Computed values

Compound	Symmetry	System	Functional	Remark	ΔEf [eV]
Al3GaIn2As6	#157	neutral In-on-Al antisite (InAl), 36-atom cell, from the pure elements	OFR2	doubtful: it includes the strain energy of another functional's geometry	0.41
BiCuBaTe3	#2	neutral Cu-on-Bi antisite (CuBi), 36-atom cell, from the pure elements	PBEsol	-	1.33
Ta2NbFe8Ga	P3m1	neutral Ta vacancy (next to 12 Fe, 3 Ga and 1 Nb), 36-atom cell, from the pure elements	MACE-MPA-0 (machine-learned potential)	-	3.18
Y8As4PSe3	#166	neutral native As interstitial (As_i), 32-atom cell, from the pure elements	LDA	doubtful: it includes the strain energy of another functional's geometry	2.49
Al4In2P5As	#156	neutral As-on-P antisite (AsP) (site 4 of 5), 48-atom cell, from the pure elements	HSE06	doubtful: it includes the strain energy of another functional's geometry	0.10
ScNa2SbTe4	#10	neutral Te-on-Sb antisite (TeSb), 32-atom cell, from the pure elements	BLYP	doubtful: it includes the strain energy of another functional's geometry	1.37
MnRh6SiAs3	P-6m2	neutral Rh vacancy (4-fold site), 33-atom cell, from the pure elements	PBEsol	-	1.46
Sr3Rh8B6	Fmmm	neutral Rh vacancy (site 1 of 3), 34-atom cell, from the pure elements	r2SCAN+SOC	doubtful: it includes the strain energy of another functional's geometry	3.37
La5Ga2Sn	I4/mcm	neutral Sn-on-Ga antisite, 32-atom cell, from the pure elements	HSE06	doubtful: it includes the strain energy of another functional's geometry	-0.64
Zn2PdTa	#123	neutral Zn-on-Ta antisite (ZnTa), 32-atom cell, from the pure elements	HSE06	doubtful: it includes the strain energy of another functional's geometry	0.41
Zr4Ru7Si6	Im-3m	neutral Ru vacancy (12-fold site), 34-atom cell, from the pure elements	PBEsol	-	1.96
In3Pt12Fe	#123	neutral In-on-Pt antisite (InPt) (site 5 of 5), 32-atom cell, from the pure elements	r2SCAN+rVV10	doubtful: it includes the strain energy of another functional's geometry	-0.73
Zr2Pd2Ag2InAl	P-4m2	neutral Al vacancy, 32-atom cell, from the pure elements	HSE06	doubtful: it includes the strain energy of another functional's geometry	3.02
Nb5S2	#139	neutral O interstitial (O_i), 35-atom cell, Nb-rich	BEEF-vdW	doubtful: it includes the strain energy of another functional's geometry	-2.65
Rh4VMg3	#123	neutral vacant Mg site (Va_Mg) (8-fold site), 32-atom cell, from the pure elements	r2SCAN+D3(BJ)-ATM	doubtful: it includes the strain energy of another functional's geometry	3.56
ZnAg2Sr	#160	neutral vacant Zn site (VZn), 32-atom cell, from the pure elements	r2SCAN+D3(BJ)	doubtful	0.75